Relaxed structures from a DFT study of an O vacancy near the interface of Al2SiO5 on GaN(0001)

They can include metastable forms and reference structures, such as a clean host or a free molecule. Learned potentials proposed many of the starting structures, and made any amorphous part.

A reaction's end (Al30Ga75H5N75O75Si15, charge +1), relaxed in r2SCAN:
275
Lattice="11.4785 0 0 -0.4415 11.47 0 0.5053 -0.5656 23.5528" pbc="T T T"
N 3.593 0.933 0.027
N 7.24 8.61 0.049
N 0.992 10.139 0.043
N 0.477 1.676 0.075
N 2.703 3.976 0.076
N 8.079 5.552 0.07
N 10.289 7.846 0.053
N 9.384 10.875 0.083
Ga 8.463 0.713 0.533
Ga 5.389 1.505 0.49
Ga 3.63 7.537 0.541
Ga 7.575 3.745 0.575
Ga 4.517 4.522 0.569
Ga 1.413 5.306 0.612
Ga 9.877 6.011 0.605
Ga 6.697 6.828 0.626
Ga 5.849 9.829 0.577
Ga 2.813 10.564 0.599
Ga 2.254 2.206 0.691
Ga 10.711 3.016 0.68
Ga 0.586 8.334 0.656
Ga 8.944 9.079 0.724
Ga -0.328 11.385 0.725
N 8.469 0.688 2.502
N 5.397 1.453 2.474
N 7.595 3.745 2.531
N 4.513 4.5 2.545
N 3.613 7.564 2.536
N 5.844 9.885 2.538
N 2.293 2.198 2.616
N 10.692 2.987 2.614
N 1.421 5.298 2.57
N 9.823 6.041 2.566
N 6.722 6.813 2.583
N 0.558 8.336 2.591
N 8.946 9.103 2.641
N 2.754 10.623 2.561
N -0.349 11.384 2.643
Ga 6.708 0.192 3.18
Ga 3.645 0.931 3.198
Ga 8.909 2.471 3.188
Ga 5.828 3.231 3.173
Ga 2.749 4.004 3.19
Ga 11.141 4.777 3.224
Ga 8.044 5.532 3.19
Ga 4.944 6.291 3.172
Ga 1.879 7.064 3.231
Ga 10.27 7.818 3.236
Ga 7.155 8.597 3.21
Ga 4.075 9.344 3.183
Ga 0.999 10.118 3.24
Ga 9.349 10.897 3.239
Ga 0.531 1.704 3.259
N 6.711 0.188 5.142
N 8.915 2.466 5.146
N 5.826 3.23 5.134
N 8.039 5.529 5.15
N 4.942 6.294 5.136
N 3.626 0.934 5.16
N 0.531 1.698 5.204
N 2.737 3.993 5.154
N 11.134 4.765 5.169
N 1.86 7.066 5.18
N 10.255 7.833 5.185
N 7.15 8.599 5.163
N 4.065 9.356 5.152
N 0.978 10.124 5.19
N 9.354 10.893 5.186
Ga 11.562 -0.087 5.838
Ga 8.471 0.692 5.81
Ga 5.383 1.454 5.793
Ga 2.304 2.211 5.812
Ga 10.68 2.98 5.794
Ga 7.589 3.742 5.776
Ga 4.504 4.513 5.772
Ga 1.424 5.274 5.792
Ga 9.807 6.042 5.787
Ga 6.702 6.808 5.774
Ga 3.634 7.57 5.793
Ga 0.543 8.344 5.826
Ga 8.913 9.103 5.811
Ga 5.826 9.872 5.794
Ga 2.743 10.623 5.821
N 5.365 1.455 7.75
N 10.682 2.977 7.748
N 7.585 3.738 7.735
N 4.494 4.514 7.731
N 1.421 5.276 7.742
N 9.812 6.042 7.734
N 6.695 6.811 7.731
N 3.629 7.567 7.748
N 11.546 -0.093 7.804
N 8.476 0.69 7.766
N 2.29 2.201 7.787
N 0.545 8.356 7.783
N 8.909 9.1 7.771
N 5.822 9.877 7.752
N 2.723 10.617 7.793
Ga 8.032 5.541 8.323
Ga 6.701 0.196 8.38
Ga 3.618 0.92 8.422
Ga 0.507 1.695 8.404
Ga 8.921 2.476 8.383
Ga 5.808 3.243 8.368
Ga 2.738 4.003 8.38
Ga 11.135 4.761 8.355
Ga 4.941 6.286 8.387
Ga 1.864 7.06 8.373
Ga 10.251 7.829 8.376
Ga 7.136 8.59 8.397
Ga 4.066 9.343 8.402
Ga 9.332 10.874 8.446
Ga 0.959 10.134 8.474
N 6.687 0.227 10.32
N 8.929 2.495 10.349
N 5.795 3.253 10.322
N 2.728 3.999 10.343
N 11.149 4.759 10.31
N 8.043 5.558 10.257
N 1.868 7.052 10.324
N 10.276 7.818 10.316
N 3.601 0.897 10.415
N 0.482 1.692 10.375
N 4.93 6.272 10.362
N 7.116 8.584 10.353
N 4.068 9.317 10.355
N 9.286 10.868 10.434
N 0.927 10.158 10.491
Ga 2.263 2.215 10.899
Ga 7.579 3.796 10.855
Ga 1.42 5.283 10.939
Ga 9.81 6.043 10.852
Ga 6.704 6.79 10.947
Ga 8.423 0.727 10.994
Ga 5.361 1.467 10.959
Ga 10.679 3.01 10.979
Ga 4.488 4.508 11.021
Ga 3.618 7.539 10.953
Ga 0.542 8.315 10.982
Ga 8.894 9.029 11.038
Ga 5.827 9.9 10.975
Ga 11.455 -0.053 11.088
Ga 2.758 10.557 11.077
H 8.993 8.699 12.527
O 7.536 3.832 12.704
O 9.787 5.687 12.7
O 6.821 6.417 12.743
O 5.815 10.344 12.72
O 5.339 1.811 12.846
O 2.187 2.147 12.763
O 4.141 4.453 12.84
O 1.217 5.446 12.847
O 0.86 8.107 12.794
O 3.063 10.067 12.84
O 8.282 1.083 12.869
O 11.071 3.18 12.88
O 3.478 7.391 12.927
O 11.051 0.4 12.967
H 3.545 8.36 13.123
Al 7.04 2.276 13.405
Al 11.148 4.851 13.469
Al 8.192 5.432 13.499
Al 0.57 1.822 13.555
Al 3.731 1.934 13.693
Al 2.047 6.672 13.841
Al 9.438 0.204 13.97
O 8.028 10.116 14.086
Si 0.579 8.945 14.199
Si 6.333 10.057 14.197
Si 2.484 10.418 14.319
Si 4.267 4.713 14.413
Al 6.387 6.999 14.405
O 10.498 9.103 14.436
O 3.07 0.549 14.498
O 8.166 7.079 14.656
O 5.873 8.592 14.674
O 8.736 4.512 14.891
O 5.555 5.525 14.91
Al 8.867 8.696 14.866
O 3.98 3.149 15.024
O 7.058 2.465 15.071
O 2.967 5.537 15.071
O 1.072 7.569 15.106
O 0.728 1.849 15.244
O 11.229 5.234 15.239
O 6.37 -0.315 15.291
O 9.625 0.815 15.548
O 3.23 9.856 15.642
Si 9.799 4.772 16
Al 1.107 0.781 16.502
Al 0.103 6.782 16.489
O 8.755 9.253 16.473
Si 6.663 2.562 16.567
O 0.614 10.527 16.597
Al 3.583 2.49 16.814
O 10.155 3.377 16.791
O 5.281 1.71 16.859
O 9.767 6.135 16.939
Al 6.217 -0.01 16.965
O 1.939 3.519 16.999
Al 2.882 5.149 16.96
Al 9.505 1.441 17.127
O 2.761 0.9 17.188
Al 2.927 10.603 17.191
O 6.839 3.948 17.304
O 1.512 6.201 17.402
O 7.587 1.398 17.46
O 11.265 8.153 17.525
Al 0.326 3.229 17.578
O 4.162 4.007 17.657
O 3.918 6.675 17.663
O 6.763 6.824 17.731
O 11.419 1.414 17.852
Si 0.483 9.522 17.868
Si 8.34 9.689 17.918
O 6.744 10.138 17.908
O 2.128 9.183 18.101
O 4.445 10.869 18.062
Al 8.496 6.717 18.232
O 9.467 -0.246 18.304
Al 2.418 7.416 18.409
Si 5.352 6.938 18.494
Al 5.67 4.151 18.596
O 8.597 8.4 18.867
O 11.373 4.08 19.039
O 9.198 2.486 19.06
O 11.44 10.336 19.131
Al 10.883 0.236 19.243
O 8.867 5.247 19.213
O 4.977 8.333 19.24
Al 5.498 10.034 19.224
Al 7.577 1.745 19.41
Si 9.814 4.004 19.507
O 5.415 5.637 19.536
O 6.235 2.842 19.628
O 7.089 0.144 20.039
O 2.079 7.007 20.012
O 10.716 0.938 20.914
O 10.16 3.71 21.141
O 5.354 10.024 21.073
O 1.763 -0.359 21.327
O 7.798 2.118 21.268
O 1.455 2.575 21.297
O 2.336 4.746 21.273
O 9.379 7.269 21.312
O 6.344 7.527 21.349
O 8.04 9.843 21.329
O 4.648 2.678 21.398
O 0.287 6.026 21.437
O 0.218 8.661 21.442
O 2.925 9.05 21.368
Si 6.285 2.987 21.495
Al 0.477 4.23 21.53
O 6.72 4.532 21.484
Al 5.666 5.905 21.504
Si 2.414 6.378 21.456
O 4.049 6.698 21.486
Si 6.761 10.791 21.497
Al 4.601 8.452 21.559
Al 9.51 2.121 21.666
Al 7.935 8.13 21.702
Al 0.87 1.01 21.777
Al 3.077 3.236 21.78
Si 10.873 7.314 21.845
Si 1.513 9.596 21.819
H 4.04 0.36 22.56
H 8.527 5 22.602
H 9.892 10.236 22.617
N 7.19 -0.332 23.255
N 6.344 2.696 23.388
N 2.312 6.53 23.354
N 9.48 1.931 23.504
N 11.683 4.168 23.48
N 5.474 5.726 23.524
N 4.629 8.747 23.506

A reaction's end (Al30Ga75H5N75O75Si15, charge +1), relaxed in r2SCAN:
275
Lattice="11.4785 0 0 -0.4415 11.47 0 0.5053 -0.5656 23.5528" pbc="T T T"
N 3.595 0.938 0.023
N 0.993 10.139 0.041
N 0.481 1.674 0.083
N 2.703 3.979 0.089
N 8.078 5.546 0.075
N 10.286 7.849 0.059
N 7.231 8.588 0.051
N 9.382 10.866 0.083
Ga 8.459 0.705 0.525
Ga 5.399 1.498 0.472
Ga 3.617 7.547 0.537
Ga 7.584 3.736 0.573
Ga 4.514 4.522 0.579
Ga 1.42 5.317 0.625
Ga 9.874 6.011 0.611
Ga 6.685 6.814 0.63
Ga 5.851 9.831 0.566
Ga 2.811 10.572 0.599
Ga 2.257 2.208 0.695
Ga 10.717 3.015 0.689
Ga 0.583 8.336 0.665
Ga 8.932 9.074 0.724
Ga -0.333 11.383 0.724
N 8.458 0.688 2.498
N 5.393 1.452 2.467
N 7.591 3.745 2.535
N 3.604 7.573 2.537
N 5.835 9.885 2.532
N 2.289 2.2 2.619
N 10.686 2.989 2.62
N 4.506 4.504 2.554
N 1.416 5.303 2.58
N 9.813 6.044 2.571
N 6.71 6.812 2.587
N 0.546 8.341 2.598
N 8.931 9.104 2.642
N 2.747 10.627 2.56
N -0.36 11.385 2.643
Ga 6.699 0.19 3.178
Ga 3.642 0.934 3.198
Ga 8.902 2.47 3.187
Ga 5.822 3.23 3.17
Ga 2.742 4.008 3.192
Ga 11.134 4.781 3.224
Ga 8.031 5.534 3.192
Ga 4.933 6.297 3.176
Ga 1.872 7.07 3.233
Ga 10.256 7.822 3.235
Ga 7.14 8.596 3.21
Ga 4.069 9.348 3.183
Ga 0.992 10.123 3.239
Ga 9.335 10.898 3.235
Ga 0.525 1.706 3.256
N 6.695 0.185 5.147
N 8.901 2.467 5.147
N 5.811 3.231 5.136
N 4.927 6.302 5.142
N 3.616 0.939 5.164
N 0.519 1.706 5.199
N 2.722 3.999 5.153
N 11.121 4.769 5.168
N 8.017 5.538 5.152
N 1.848 7.07 5.18
N 10.233 7.839 5.185
N 7.127 8.603 5.167
N 4.053 9.36 5.154
N 0.965 10.13 5.188
N 9.332 10.898 5.184
Ga 11.544 -0.078 5.819
Ga 8.45 0.697 5.812
Ga 5.375 1.456 5.797
Ga 2.291 2.219 5.807
Ga 10.666 2.986 5.791
Ga 7.576 3.748 5.768
Ga 4.486 4.521 5.768
Ga 1.41 5.28 5.794
Ga 9.79 6.042 5.777
Ga 6.683 6.818 5.79
Ga 3.619 7.577 5.8
Ga 0.526 8.345 5.814
Ga 8.886 9.108 5.807
Ga 5.807 9.872 5.808
Ga 2.733 10.626 5.818
N 10.663 2.984 7.747
N 7.572 3.75 7.724
N 4.468 4.527 7.723
N 1.402 5.282 7.743
N 9.79 6.038 7.716
N 11.517 -0.077 7.778
N 8.441 0.696 7.777
N 5.361 1.456 7.762
N 2.272 2.213 7.78
N 6.669 6.832 7.76
N 3.608 7.577 7.752
N 0.516 8.354 7.764
N 8.866 9.109 7.77
N 5.792 9.874 7.782
N 2.708 10.619 7.79
Ga 5.792 3.268 8.341
Ga 8.014 5.551 8.317
Ga 10.214 7.827 8.338
Ga 6.678 0.181 8.403
Ga 3.598 0.931 8.401
Ga 0.49 1.704 8.395
Ga 8.901 2.487 8.377
Ga 2.717 4.014 8.39
Ga 11.118 4.771 8.357
Ga 4.905 6.293 8.41
Ga 1.847 7.067 8.38
Ga 7.109 8.607 8.441
Ga 4.033 9.337 8.433
Ga 0.925 10.14 8.422
Ga 9.311 10.881 8.425
N 8.021 5.575 10.246
N 8.907 2.502 10.348
N 5.782 3.293 10.28
N 11.13 4.771 10.311
N 1.841 7.075 10.316
N 10.208 7.816 10.258
N 6.664 0.186 10.394
N 3.596 0.921 10.378
N 0.468 1.697 10.369
N 2.7 4.013 10.361
N 4.888 6.28 10.372
N 4.014 9.32 10.408
N 0.871 10.166 10.404
N 9.262 10.878 10.4
N 7.074 8.627 10.467
Ga 7.558 3.817 10.841
Ga 5.363 1.512 10.891
Ga 2.25 2.217 10.898
Ga 9.787 6.052 10.855
Ga 6.661 6.781 10.936
Ga 0.482 8.328 10.885
Ga 11.434 -0.059 11.048
Ga 8.426 0.734 10.977
Ga 10.669 3.022 10.976
Ga 4.458 4.516 11.031
Ga 1.398 5.319 10.962
Ga 8.908 9.048 11.045
Ga 5.718 9.906 11.03
Ga 2.663 10.594 11.014
Ga 3.568 7.534 11.113
H 9.257 8.834 12.534
O 5.505 1.875 12.717
O 7.575 3.843 12.69
O 9.77 5.684 12.696
O 6.796 6.402 12.716
O 0.524 8.054 12.671
O 2.236 2.03 12.762
O 2.643 10.194 12.788
O 11.006 0.367 12.918
O 8.266 1.024 12.865
O 11.101 3.162 12.87
O 4.138 4.129 12.89
O 1.221 5.435 12.865
O 3.548 7.14 12.901
O 5.258 10.3 13.192
Al 7.109 2.296 13.396
Al 0.591 1.762 13.489
Al 3.896 2.15 13.547
Al 11.142 4.851 13.465
Al 8.189 5.402 13.529
Al 2.222 6.584 13.848
Al 9.428 0.165 13.932
O 8.002 10.004 13.992
Si 3.643 10.589 13.973
Si 0.289 8.608 14.142
H 0.454 10.046 14.235
Al 6.279 6.92 14.35
O 3.932 0.646 14.367
Si 4.262 4.633 14.442
Si 6.37 10.002 14.423
O 8.024 6.878 14.711
O 8.822 4.399 14.841
O 5.552 5.438 14.877
O 10.412 8.098 14.873
O 6.015 8.519 14.872
O 1.282 7.583 15.011
Al 8.706 8.463 14.977
O 0.837 1.681 15.148
O 7.053 2.428 15.074
O 4.042 3.119 15.091
O 2.971 5.431 15.086
O 11.231 5.249 15.229
O 3.442 9.828 15.381
O 6.582 -0.347 15.504
O 9.662 0.734 15.516
Si 9.822 4.732 15.995
Al 11.51 6.866 16.32
O 8.554 9.324 16.436
Al 1.161 0.738 16.493
Si 6.72 2.549 16.587
O 0.808 10.474 16.556
Al 3.641 2.425 16.779
O 10.197 3.325 16.774
O 9.702 6.081 16.932
Al 2.918 10.503 16.923
O 2.847 0.841 17.035
O 5.361 1.688 16.965
O 1.918 3.434 16.967
Al 2.815 5.063 16.95
Al 6.247 0.025 17.131
Al 9.555 1.376 17.095
O 6.829 3.95 17.311
O 1.445 6.171 17.299
O 7.681 1.422 17.494
O 11.277 8.156 17.503
Al 0.332 3.205 17.608
O 3.883 6.559 17.618
O 4.121 3.932 17.68
O 11.456 1.366 17.824
O 6.728 6.773 17.787
Si 0.575 9.481 17.834
O 2.207 9.08 17.968
Si 8.32 9.667 17.957
O 4.386 10.75 17.965
O 6.736 10.156 18.105
Al 8.475 6.645 18.239
O 9.531 -0.305 18.286
Al 2.377 7.325 18.335
Si 5.286 6.823 18.49
Al 5.629 4.083 18.6
O 8.634 8.341 18.818
O 11.414 4.091 19.047
O 9.283 2.496 19.109
Al 5.325 9.849 19.15
O 0.078 10.341 19.079
Al 10.933 0.19 19.246
O 4.849 8.196 19.236
O 8.888 5.228 19.26
Al 7.662 1.825 19.474
Si 9.868 4.013 19.544
O 6.256 2.834 19.649
O 5.338 5.557 19.553
O 2.078 6.985 19.966
O 7.283 0.273 20.171
O 10.747 0.924 20.909
O 5.384 10.019 20.96
O 10.235 3.726 21.172
O 1.771 -0.355 21.33
O 7.866 2.306 21.304
O 1.481 2.575 21.315
O 2.343 4.748 21.283
O 9.387 7.233 21.319
O 6.321 7.52 21.335
O 2.923 9.061 21.346
O 8.054 9.775 21.327
O 4.671 2.723 21.409
Si 2.374 6.386 21.437
O 0.211 8.671 21.439
Si 6.311 3.032 21.513
O 6.712 4.583 21.505
Al 5.618 5.908 21.513
O 0.344 6.053 21.462
O 4.014 6.713 21.5
Si 6.803 10.766 21.456
Al 0.514 4.233 21.564
Al 4.594 8.457 21.555
Al 9.556 2.136 21.673
Al 7.927 8.078 21.709
Al 0.887 1.014 21.786
Al 3.096 3.247 21.792
Si 1.513 9.6 21.816
Si 10.878 7.319 21.854
H 4.034 0.364 22.555
H 8.518 4.995 22.607
H 9.886 10.223 22.617
N 7.193 -0.356 23.232
N 6.348 2.7 23.4
N 2.305 6.538 23.366
N 9.496 1.921 23.511
N 11.692 4.173 23.501
N 5.455 5.731 23.535
N 4.627 8.761 23.491

A reaction's end (Al30Ga75H5N75O75Si15, charge +1), relaxed in r2SCAN:
275
Lattice="11.4785 0 0 -0.4415 11.47 0 0.5053 -0.5656 23.5528" pbc="T T T"
N 3.589 0.925 0.022
N 7.234 8.602 0.044
N 0.985 10.129 0.034
N 0.477 1.664 0.07
N 2.706 3.965 0.073
N 8.078 5.543 0.067
N 10.285 7.838 0.051
N 9.377 10.866 0.077
Ga 8.456 0.705 0.53
Ga 5.385 1.497 0.489
Ga 3.627 7.527 0.545
Ga 7.577 3.735 0.572
Ga 4.518 4.513 0.569
Ga 1.415 5.295 0.615
Ga 9.875 6.001 0.607
Ga 6.696 6.819 0.627
Ga 5.843 9.821 0.576
Ga 2.805 10.558 0.599
Ga 2.253 2.198 0.691
Ga 10.71 3.004 0.68
Ga 0.582 8.324 0.656
Ga 8.937 9.071 0.723
Ga -0.336 11.375 0.722
N 8.456 0.683 2.495
N 5.387 1.447 2.47
N 7.586 3.738 2.527
N 4.505 4.494 2.54
N 3.604 7.557 2.533
N 5.834 9.879 2.532
N 2.284 2.193 2.613
N 10.681 2.98 2.61
N 1.413 5.291 2.567
N 9.813 6.034 2.564
N 6.712 6.806 2.579
N 0.547 8.329 2.587
N 8.934 9.096 2.637
N 2.743 10.618 2.555
N -0.361 11.378 2.637
Ga 6.697 0.185 3.179
Ga 3.634 0.925 3.198
Ga 8.898 2.465 3.19
Ga 5.819 3.226 3.174
Ga 2.741 3.999 3.192
Ga 11.131 4.77 3.224
Ga 8.033 5.525 3.191
Ga 4.935 6.283 3.175
Ga 1.869 7.057 3.23
Ga 10.258 7.812 3.233
Ga 7.142 8.589 3.21
Ga 4.064 9.338 3.181
Ga 0.988 10.112 3.238
Ga 9.335 10.892 3.234
Ga 0.52 1.698 3.256
N 6.693 0.182 5.138
N 8.897 2.463 5.146
N 5.809 3.228 5.132
N 8.019 5.524 5.148
N 4.926 6.287 5.133
N 4.05 9.35 5.143
N 3.609 0.932 5.156
N 0.513 1.698 5.196
N 2.722 3.992 5.151
N 11.118 4.76 5.167
N 1.844 7.059 5.173
N 10.235 7.827 5.179
N 7.129 8.593 5.16
N 0.96 10.121 5.184
N 9.333 10.892 5.177
Ga 11.542 -0.085 5.825
Ga 8.45 0.69 5.81
Ga 5.369 1.452 5.79
Ga 2.286 2.212 5.808
Ga 10.662 2.977 5.798
Ga 7.57 3.738 5.781
Ga 4.487 4.51 5.783
Ga 1.408 5.27 5.797
Ga 9.787 6.034 5.784
Ga 6.682 6.803 5.781
Ga 3.618 7.565 5.79
Ga 0.525 8.336 5.818
Ga 8.892 9.1 5.803
Ga 5.806 9.867 5.797
Ga 2.73 10.618 5.815
N 5.349 1.456 7.742
N 7.56 3.735 7.739
N 4.47 4.512 7.741
N 1.398 5.274 7.744
N 9.783 6.033 7.726
N 6.667 6.807 7.737
N 3.609 7.562 7.733
N 11.515 -0.083 7.784
N 8.446 0.69 7.766
N 2.264 2.207 7.776
N 10.658 2.978 7.752
N 0.518 8.35 7.768
N 8.88 9.102 7.758
N 5.795 9.872 7.753
N 2.708 10.615 7.78
Ga 8.004 5.538 8.329
Ga 6.671 0.189 8.385
Ga 3.596 0.93 8.396
Ga 0.487 1.698 8.404
Ga 8.895 2.476 8.387
Ga 5.782 3.241 8.38
Ga 2.713 4.002 8.396
Ga 11.112 4.765 8.36
Ga 4.905 6.289 8.414
Ga 1.853 7.061 8.377
Ga 10.217 7.823 8.352
Ga 7.112 8.587 8.399
Ga 4.04 9.324 8.412
Ga 0.929 10.139 8.427
Ga 9.307 10.874 8.433
N 6.653 0.216 10.333
N 5.765 3.245 10.337
N 11.12 4.767 10.317
N 8.009 5.552 10.265
N 1.847 7.066 10.309
N 10.222 7.814 10.282
N 3.576 0.921 10.367
N 0.463 1.697 10.381
N 8.901 2.493 10.357
N 2.694 4 10.366
N 4.886 6.28 10.375
N 7.091 8.583 10.356
N 4.032 9.304 10.358
N 0.886 10.174 10.418
N 9.26 10.872 10.418
Ga 2.247 2.212 10.92
Ga 7.546 3.792 10.866
Ga 1.397 5.312 10.942
Ga 9.775 6.047 10.856
Ga 6.658 6.787 10.937
Ga 0.5 8.328 10.885
Ga 8.395 0.72 10.983
Ga 5.323 1.459 10.963
Ga 10.657 3.015 10.973
Ga 4.458 4.518 11.037
Ga 8.87 9.031 11.027
Ga 5.78 9.883 10.975
Ga 2.713 10.578 10.966
Ga 11.432 -0.056 11.062
Ga 3.574 7.548 11.122
H 9.031 8.762 12.527
O 7.495 3.814 12.722
O 9.741 5.68 12.712
O 6.786 6.426 12.74
O 0.711 8.193 12.678
O 5.81 10.241 12.743
O 2.186 2.001 12.795
O 1.188 5.44 12.85
O 2.997 10.38 12.753
O 8.252 1.046 12.872
O 5.316 1.71 12.878
O 11.061 3.173 12.882
O 4.162 4.294 12.856
O 3.479 7.233 12.928
O 11.027 0.37 12.97
Al 7.009 2.242 13.404
Al 11.124 4.856 13.458
Al 8.141 5.426 13.515
Al 0.533 1.801 13.552
Al 3.713 1.802 13.751
Al 2.19 6.55 13.834
Al 9.418 0.179 13.961
Si 0.565 8.846 14.133
O 8.011 10.075 14.127
Si 6.327 10.026 14.22
Si 2.395 10.391 14.215
Si 4.298 4.615 14.413
Al 6.301 7 14.381
O 10.529 9.043 14.559
O 3.017 0.466 14.717
O 8.084 7.098 14.667
O 5.758 8.596 14.785
O 8.714 4.526 14.913
O 5.569 5.469 14.896
Al 8.87 8.663 14.906
O 1.131 7.495 15.006
O 7.071 2.429 15.074
O 4.008 3.054 15.053
O 3.001 5.425 15.097
O 0.715 1.853 15.244
O 11.219 5.223 15.236
O 6.325 -0.348 15.308
H 4.152 9.227 15.367
O 9.626 0.777 15.54
O 3.316 9.729 15.555
Si 9.792 4.765 16.009
Al 0.143 6.758 16.419
Al 1.224 0.82 16.481
O 8.737 9.248 16.497
Si 6.71 2.555 16.576
O 0.937 10.54 16.596
O 10.162 3.358 16.78
O 5.336 1.701 16.909
Al 3.647 2.492 16.857
O 9.783 6.132 16.944
Al 6.26 -0.002 16.987
O 1.965 3.497 17.017
Al 2.902 5.117 16.959
Al 9.543 1.422 17.113
Al 2.891 10.623 17.18
O 2.825 0.947 17.281
O 6.882 3.944 17.307
O 1.538 6.197 17.376
O 11.304 8.187 17.382
O 7.635 1.385 17.459
Al 0.339 3.213 17.563
O 3.952 6.65 17.645
O 4.2 4.007 17.669
O 6.789 6.814 17.742
O 11.457 1.384 17.821
Si 0.571 9.491 17.823
Si 8.358 9.679 17.95
O 6.762 10.137 17.939
O 4.447 10.808 17.995
O 2.197 9.121 18.088
Al 8.521 6.704 18.239
O 9.493 -0.262 18.323
Al 2.463 7.368 18.415
Si 5.376 6.92 18.496
Al 5.713 4.147 18.602
O 8.632 8.383 18.883
O 11.388 4.068 19.019
O 0.009 10.325 19.046
O 9.227 2.47 19.064
Al 10.926 0.22 19.231
O 8.885 5.231 19.216
O 4.974 8.314 19.223
Al 5.483 10.012 19.215
Al 7.605 1.736 19.419
Si 9.837 3.989 19.505
O 5.431 5.627 19.54
O 6.262 2.834 19.627
O 7.066 0.149 20.041
O 2.078 6.975 20.006
O 10.737 0.918 20.901
O 10.185 3.693 21.137
O 5.339 10.011 21.059
O 1.753 -0.38 21.304
O 7.817 2.112 21.268
O 1.468 2.561 21.296
O 2.337 4.734 21.279
O 9.372 7.256 21.313
O 6.338 7.522 21.346
O 8.024 9.834 21.312
O 4.658 2.676 21.384
O 0.286 6.015 21.438
O 0.208 8.649 21.427
O 2.915 9.025 21.359
Si 6.297 2.98 21.497
Al 0.488 4.219 21.545
O 6.728 4.526 21.484
Al 5.668 5.896 21.513
Si 2.414 6.366 21.462
O 4.049 6.686 21.481
Si 6.746 10.783 21.49
Al 4.595 8.441 21.57
Al 9.529 2.105 21.661
Al 7.93 8.123 21.701
Al 0.882 0.998 21.776
Al 3.087 3.225 21.778
Si 10.867 7.301 21.845
Si 1.506 9.579 21.813
H 4.037 0.352 22.554
H 8.525 4.992 22.599
H 9.885 10.228 22.61
N 7.181 -0.342 23.246
N 6.346 2.686 23.382
N 2.31 6.522 23.352
N 9.484 1.919 23.498
N 11.684 4.157 23.483
N 5.472 5.718 23.521
N 4.621 8.739 23.504
